At the optB88-vdW//rev-vdW-DF2 level, N2H4 adsorbed on the Ir(111) surface (remark: the same calculation in rev-vdW-DF2 missed its lab check on binding energies) shows a harmonic free energy of adsorption at 10 Pa and 200 °C of -0.33 eV, a harmonic free energy of adsorption at 10 Pa and 300 °C of -0.07 eV and a harmonic free energy of adsorption at 10 Pa and 400 °C of 0.18 eV.

According to HSE06 on r2SCAN geometries, heavily doped SiGe (F-43m) with 3.12% substitution of Ge by P ([P] = 7.3×10²⁰ cm⁻³) (ordered alloy, periodic array of neutral dopants, at the undoped r2SCAN lattice, no spin-orbit coupling) (remark: not checked against measurements) has an EF − EC of 0.231 eV.

According to DFT (r2SCAN), an O atom (bonded to 1 In, 1 Ga and 1 Zn at 1.83 to 2.25 Å) in amorphous InGaZnO4 (defect-free, quenched sample 5) (remark: such values missed their lab check; a learned potential made the glass) has a ¹⁷O quadrupole coupling C_Q (eQV_zz/h) of 5.83 MHz and an electric field gradient asymmetry parameter of 0.25.

According to DD-PBE0, self-trapped holes (a peroxide at charge +2) in amorphous Ga-Zn oxide (Ga:Zn = 5:1) (on atoms within a few Å of an O site at the top of the valence band, originally bonded to Ga at 1.83 Å, Ga at 1.84 Å, Zn at 2.01 Å) (remark: a learned potential made the glass; not checked against measurements, and a related check on crystals missed; a single hole may be bound too weakly; one site in one model; a lower form of another sort isn't counted) has an effective two-electron correlation energy (U_eff) of -1.92 eV.

According to transition-state theory on optB88-vdW//r2SCAN+rVV10, MoOCl4 adsorbed on bare noncrystalline HfO2 (1.19 nm² cell, gas at 10 Pa) (remark: not checked against measurements; one patch of a glass that a learned potential made; the adsorbed molecule has a nearly broken bond) has a base-10 logarithm of the equilibrium fractional coverage of the intact adsorbate at 250 °C, without reactions of 0.0.

According to DFT (r2SCAN), an O atom (bonded to 1 In, 1 Ga and 1 Zn; 3.42 Å from the defect) at interstitial H (charge +1; as a hydroxyl; nearest metals Zn at 2.5 Å, Zn at 2.7 Å, Ga at 2.8 Å, In at 2.8 Å and In at 2.9 Å) in a-InGaZnO (In:Ga:Zn = 2:2:1) (remark: not checked against measurements; a learned potential made the glass; without the cell's charged background, about 0.2 eV higher per unit of positive charge; with the core hole its sign may differ) has an O 1s binding energy shift without final-state effects, relative to the O average in the defect-free film of -0.18 eV and an O 1s binding energy shift in the initial-state approximation, relative to the same atom without the defect of 0.04 eV.

At the LAK on r2SCAN geometries level, an O atom (bonded to 2 In and 1 Ga; to 2 In, 1 Ga and 1 Zn without the defect; 3.05 Å from the defect) at interstitial H (charge -1; as a hydroxyl; nearest metals Zn at 2.5 Å, In at 2.6 Å, Ga at 2.6 Å, Zn at 2.6 Å and Zn at 2.7 Å) in a-InGaZnO (In:Ga:Zn = 2:1:2) (remark: such values missed their lab check; a learned potential made the glass; it may ionize in a larger cell; metals trap two of the electrons, and in HSE06 such forms are almost never as stable as charge +1) shows a ¹⁷O quadrupole coupling C_Q (eQV_zz/h) of 4.24 MHz.

According to DD-RSH-CAM, interstitial Zn in α-Ga2O3 (space group R-3c) (remark: a further charge may be stable; a lower state may be missing; this method missed its lab check) has a highest stable charge state of 2 e and a minimum stable charge state of 0.00 e.

At the r2SCAN+rVV10 on rescaled rev-vdW-DF2 geometries level, atomic F on the Si-terminated tetragonal WSi2(112) surface (1.2 F atoms/nm², most stable site) (remark: the same calculation in rev-vdW-DF2 missed its lab check on pure metals) shows an adsorption energy (F taken from gaseous HF minus ½ H2, negative if exothermic) of -2.01 eV.

At the DFT (PBEsol) level, W replacing Al in zinc-blende AlAs (charge +1, 2 unpaired electrons) shows a shortest W–As distance around W (×4) of 2.45 angstrom and a k_stretch(W–As) for the 4 nearest As atoms of 9.9 eV/Å².

According to transition-state theory on rev-vdW-DF2//r2SCAN+rVV10 (no better than guessing on published processes), the initial uptake of bis(ethylcyclopentadienyl)ruthenium after the inhibitor acetic acid (100 Pa; a full layer wherever it stays) on clean Cu(111) vs. methylated amorphous SiO2 as a proxy for SiOCH, with Si-CH3 and OH densities of 2.8 and 1.4 nm⁻² (precursor at 10 Pa) (remark: this method missed its lab check on sticking probabilities; first steps on ideal surfaces, not a film's selectivity; one patch of a glass that a learned potential made; the limits are for a further step that takes 1 s or no time; the slab may have a lower form; this approach missed its lab check on selectivity; uptake on Cu(111) is rough) has a lower limit of the common logarithm of the Cu(111)-to-SiOCH uptake-rate ratio at 350 °C of 13.6 and an upper bound of log_10(r_Cu(111)/r_SiOCH), r = uptake rate, at 350 °C of 15.1.

According to HSE06 on r2SCAN+rVV10 geometries, 2H-WSe2 (P63/mmc) with Ta on 4.17% of the W sites (6.7×10²⁰ cm⁻³) (bulk layered crystal, periodic array of neutral dopants, at the undoped r2SCAN+rVV10 lattice, no spin-orbit coupling) (remark: not checked against measurements) has a VBM shift upon doping, with host-core alignment of 0.108 eV, a spectral weight retained by the valence band edge of 97 %, a Ta share of the VB edge of 3.4 %, a CBM shift upon doping, with host-core alignment of 0.038 eV, a CBM spectral weight of 98 % and a Ta contribution to the conduction band minimum of 0.5 %.